First-principles data

polar orthorhombic Hf0.5Zr0.5O2 (space group 29) with a cation-site Sn fraction of 18.8%, fully relaxed, single Hf13Zr13Sn6O64 SQS
functional: HSE06 hybrid DFT
remark: not checked against measurements
average high-frequency dielectric constant ε∞: 4.44

amorphous SiO2 surface bearing 4.1 OH groups per nm², reaction O-H* + Hf(OiPr)4 → O-Hf(OiPr)3* + iPrOH (Hf(OiPr)4 = tetraisopropoxohafnium) at a full inhibitor layer of acetic acid (bound by AcOH + OH* → C2H3O2* + H2O; 3.4 per nm²), slab cell with a surface area of 1.45 nm²
functional: rev-vdW-DF2//r2SCAN+rVV10
remark: not checked against measurements; from a constrained structure, not a true saddle; one patch of a glass that a learned potential made; the slab has a lower form; the true top may be higher
energy of the transition state with respect to the separated reactants: -0.44 eV
activation energy Ea referenced to the adsorbed state: 0.89 eV
shift of the transition-state energy by the inhibitor, inhibited less uninhibited surface, each at its best site: 0.73 eV

B1 BeO, stress-free, space group Fm-3m, pseudocubic axes a ≤ b ≤ c
functional: DFT-LDA
remark: the same calculation in PBEsol on the r2SCAN+rVV10 structure missed its lab check; the rock-salt cell is probably only metastable
ε∞ along a: 3.66
high-frequency dielectric constant along b: 3.66
ε∞ (E ∥ c): 3.66

gas-phase dissociation Zr(MeCp)Me⁻ → ZrMe + MeCp⁻
functional: ωB97M-V//ωB97X-D3(BJ)
remark: not checked against measurements; a ground state's spin is unsure
dissociation energy at 0 K: 3.17 eV